crystal & symmetry & method & result \\
\hline
C11H9BrN2O2 & P-1 & r²SCAN+rVV10 & bromine electric field gradient (V_zz) 72.2 ×10²¹ V/m²; (V_xx − V_yy)/V_zz at the Br site 0.06; Br quadrupolar coupling magnitude 539 MHz; position of the highest-frequency peak in the bromine NQR spectrum 270 MHz \\
Mg1 Nb1 Ni4 & F-43m & r2SCAN & G 89.5 GPa; elastic modulus (E) 232 GPa; negative ratio of transverse to axial strain 0.29; crystal density 7.75 g cm⁻³; bulk modulus under hydrostatic loading 187 GPa; universal elastic anisotropy index 0.24 \\
Na2CaMg(PO4)2 & P21/c & HSE06 & calculated minimum direct band gap 7.18 eV; calculated E_g^SOC 7.18 eV \\
Cr3 Mn1 Na3 Se8 & R-3m & r2SCAN & average manganese spin moment with its induced spin polarisation included 3 μ_B; average chromium spin moment with its induced spin polarisation included 3 μ_B \\
Au1 La2 Rh3 & R-3m & r2SCAN & dip position in the reflection spectrum 490 nm; dip reflectivity R_dip 51 % \\
Ga4 Pd5 Pt4 & I4/m & r2SCAN & unscreened plasma energy of the conduction electrons 4.48 eV; lowest unscreened intraband plasma energy over electric-field directions 4.42 eV; plasmonic quality factor −ε_1/ε_2 at 633 nm 0.36; solar absorptance of an opaque sample 37 %; luminous transmittance of a 10 nm thick film 28 %; width of the hyperbolic region 0.00 eV \\
Ba1 Ir1 O5 Zn1 & C2/c & r2SCAN & O 2p PDOS per atom integrated over occupied states 5.0; oxygen 2p band centre (filled states only, valence band top at zero) -3.07 eV \\
In3 Mg3 Pd2 Pt1 & P-62m & r2SCAN & unscreened plasma energy of the conduction electrons 5.10 eV; lowest unscreened intraband plasma energy over electric-field directions 5.00 eV; ħω of the lowest plasmon 11.36 eV; plasmonic quality factor −ε_1/ε_2 at 633 nm 0.78; solar absorptance of an opaque sample 31 %; luminous transmittance of a 10 nm thick film 28 % \\